Computed values

Calculations on an In atom (neighbours O at 2.05, 2.15, 2.16, 2.26, 2.26 and 2.29 Å; nearest metal Ga at 3.04 Å; 4.52 Å from the defect) at an O vacancy (charge +1; the missing O was bonded to 1 In, 1 Ga and 1 Zn; nearest metals Ga at 1.8 Å, In at 2.1 Å, Zn at 2.7 Å, Zn at 3.0 Å and Ga at 3.4 Å) in amorphous InGaZnO4 with HSE06 on r²SCAN geometries (remark: a learned potential made the glass; this form is never the stable one in HSE06) yield a s contribution to the local spin moment in the PAW sphere of 0.002 electrons, a l = 1 projected spin population in the atom's PAW augmentation sphere of 0.000 electrons and a d-projected spin population within the atomic PAW sphere of 0.000 electrons.